wurtzite GaN, Sr incorporated on the Ga sublattice ($\mathrm{Sr_{Ga}}$), charge +1, spin 1, about Cs symmetry, nucleus: Sr with 5 N at 2.30 to 3.00 Å, part of the defect, 2.34 Å from the atom with the most spin; DFT-HSE06; Voronoi spin population of the atom: 0.093 electrons; local s-channel spin population (PAW-sphere projection): 0.020 electrons; p-orbital spin population in the atom's PAW sphere: 0.037 electrons; atomic d spin population ρ$_{d}$ (PAW sphere): 0.084 electrons; f-orbital spin population in the atom's PAW sphere: 0.009 electrons
α-quartz SiO$_{2}$, complex formed by Zr incorporated on the Si sublattice and C incorporated on the Si sublattice ($\mathrm{Zr_{Si}}$–$\mathrm{C_{Si}}$), charge +1, spin 1/2, about C1 symmetry, nucleus: Si with 4 O at 1.61 to 1.62 Å, 3.91 Å from the atom with the most spin; DD-PBE0 on HSE06 geometries; Voronoi spin population of the atom: 0.000 electrons
ordered Hf$_{0.5}$Zr$_{0.5}$O$_{2}$ in Pc, #7, complex formed by La incorporated on the Zr sublattice and Ga incorporated on the Hf sublattice ($\mathrm{La_{Zr}}$–$\mathrm{Ga_{Hf}}$), polar orthorhombic phase, Hf and Zr in alternate (001) planes, charge -1, spin 1/2, about C1 symmetry, nucleus: Hf with 7 O at 2.02 to 2.31 Å, 2.12 Å from the atom with the most spin; PBEsol on HSE06 geometries (remark: this charge is never the stable one); Voronoi spin population of the atom: -0.001 electrons
C-type Y$_{2}$O$_{3}$, complex formed by Hf incorporated on the Y sublattice and F incorporated on the O sublattice ($\mathrm{Hf_{Y}}$–$\mathrm{F_{O}}$), charge -2, spin 1, on the Y site with 6 O at a mean 2.28 Å, about C1 symmetry, nucleus: Y with 6 O at 2.24 to 2.39 Å, 3.79 Å from the atom with the most spin; r2SCAN on HSE06 geometries; Voronoi spin population of the atom: 0.134 electrons
monoclinic ZrO2 in P21/c, Cl on O's site next to Sc on Zr's site, charge +1, spin 1/2, on the O site with 3 Zr at a mean 2.09 Å, about C1 symmetry, nucleus: Cl with 3 O at 2.40 to 2.73 Å, 1 Sc at 2.41 Å and 3 Zr at 2.54 to 3.09 Å, part of the defect, 2.4 Å from the atom with the most spin; DD-PBE0 on HSE06 geometries (remark: this charge is never the stable one); Voronoi spin population of the atom: 0.125 electrons
hexagonal La$_{2}$O$_{3}$ in P$\bar{3}$m1, #164, Sb incorporated on the La sublattice ($\mathrm{Sb_{La}}$), charge +1, spin 1/2, about C3v symmetry, nucleus: La with 7 O at 2.40 to 2.75 Å, 5.65 Å from the atom with the most spin, mean of 3 alike; r2SCAN on HSE06 geometries (remark: this charge is never the stable one); Voronoi spin population of the atom: 0.002 electrons
zinc-blende GaAs in F-43m, Ga on As's site next to S on As's site, charge 0, spin 1/2, about C1 symmetry, nucleus: As with 4 Ga at 2.45 to 2.49 Å, 3.94 Å from the atom with the most spin; r2SCAN on HSE06 geometries (remark: sensitive to the k-mesh); Voronoi spin population of the atom: 0.063 electrons
alpha-Al$_{2}$O$_{3}$ in R$\bar{3}$c, #167, Ag incorporated on the Al sublattice ($\mathrm{Ag_{Al}}$), charge -1, spin 1/2, about C1 symmetry, nucleus: O with 3 Al at 1.81 to 1.95 Å and 1 Ag at 2.02 Å, 2.02 Å from the atom with the most spin; r2SCAN on HSE06 geometries; Voronoi spin population of the atom: 0.155 electrons